{"compound": "tetragonal NaMnAs", "space_group": "P4/nmm", "system": "+1.2% (110) biaxial strain", "method": "PBE", "total magnetic moment per atom [μ_B/atom]": 0.0}
{"compound": "orthorhombic Au4PbGeP4", "space_group": "Amm2", "method": "r2SCAN", "remark": "doubtful: it includes the strain energy of another functional's geometry", "formation enthalpy [eV atom⁻¹]": -0.1}
{"compound": "monoclinic Fe5Co2Ni3", "space_group": "P2/m", "system": "uniaxial strain ε = -1% along [010]", "method": "PET-OMat-S (machine-learned potential)", "mean atomic volume [Å^3/atom]": 11}
{"compound": "MoZrS4", "space_group": "Cmmm", "system": "at 2 GPa", "method": "r2SCAN", "computed electronic band gap [eV]": 0.0}
{"compound": "Mg3CdZn2Te6", "space_group": "Pm", "method": "SevenNet-l3i5 (machine-learned potential)", "mean atomic volume [Å^3/atom]": 33}
{"compound": "trigonal Hf2S3Se", "space_group": "P3m1", "method": "PBE+D3(BJ)", "computed E_g^dir [eV]": 1.314}
{"compound": "tetragonal Ti2Ag", "space_group": "I4/mmm", "system": "at p = 4.5 GPa", "method": "EAM (force field)", "mean atomic volume [Å^3/atom]": 17}
{"compound": "VNbO4", "space_group": "Cmmm", "method": "PET-OMat-S (machine-learned potential)", "mean atomic volume [Å^3/atom]": 12}
{"compound": "rhombohedral LiAsF6", "space_group": "R-3", "method": "PBE0@PBE", "computed E_g^dir [eV]": 8.365}
{"compound": "orthorhombic HfTiN2", "space_group": "Pmmn", "system": "-1.5% (001) biaxial strain", "method": "PBE", "density of states N(E) averaged over approximately E_F ± 0.2 eV [states/eV per atom]": 0.345}
{"compound": "cubic CaZrFe4", "space_group": "F-43m", "method": "r2SCAN", "remark": "doubtful: it includes the strain energy of another functional's geometry", "formation enthalpy [eV atom⁻¹]": 0.2}
{"compound": "NaCl-type FeN", "method": "PW91", "remark": "not the ground state", "density of states N(E) averaged over approximately E_F ± 0.2 eV [states/eV per atom]": 1.310, "average Fermi velocity [10⁵ m/s]": 2.839, "DOS spin polarization near E_F [%]": -49.97, "maximum atom-resolved spin moment [μ_B]": 1.995}